Computed values

## Yb2RhIrO6 (C2/m, no. 12)
DFT-r2SCAN results
worst-axis resistivity scaling figure of merit ρ_0 × λ: 153 ×10⁻¹⁶ Ω m²
spin polarization P of the electric current: -100 %

## Sc3CoC4 (Immm, no. 71)
DFT-r2SCAN results
worst-axis resistivity scaling figure of merit ρ_0 × λ: 74.1 ×10⁻¹⁶ Ω m²